{"formula": "Ir5Ni", "sg": "Pmmn, #59", "xc": "DFT-r2SCAN", "Fermi-level density of states [per eV per atom]": 1.17}
{"formula": "SnRh2Ca5", "sg": "I4/mcm, #140", "xc": "DFT-r2SCAN", "formation energy from the elements [eV atom⁻¹]": -0.5}
{"formula": "NaCaGeO4H", "sg": "P21, #4", "xc": "DFT-r2SCAN", "ΔE(VB1–VB2) [eV]": 0.00}
{"formula": "PdTa", "sg": "P4/nmm, #129", "xc": "DFT-r2SCAN", "average QTAIM atomic volume of Ta [Å^3]": 15.4, "average QTAIM atomic volume of Pd [Å^3]": 17.4}